Simulation summary

r2SCAN+D3(BJ) run on InSbSTe2 (Pm), two-dimensional crystal, 1 layer finished: energy of cleavage = 0.32 J/m2
r2SCAN+D3(BJ) run on ScSiTe3 (P-31m), two-dimensional crystal, 2 layers finished: energy of cleavage = 0.29 J/m2
r2SCAN+D3(BJ) run on UNI (P4/nmm), sheet, 1 layer finished: energy of cleavage = 0.31 J/m2
r2SCAN+D3(BJ) run on AgS2 (Fmmm), two-dimensional crystal, 2 layers finished: energy of cleavage = 0.36 J/m2
rVV10 run on ordered Hf0.25Zr0.75Se2 (R-3m), two-dimensional crystal, 1 layer finished: energy of cleavage = 0.35 J/m2
rVV10 run on Hf2PtSe3Te3 (Cm), sheet, 2 layers finished: energy of cleavage = 0.43 J/m2
rVV10 run on VSe2 (P63/mmc), sheet, 2 layers finished: energy of cleavage = 0.48 J/m2
rVV10 run on V2PtSe6 (C2/m), two-dimensional crystal, 2 layers finished: energy of cleavage = 0.53 J/m2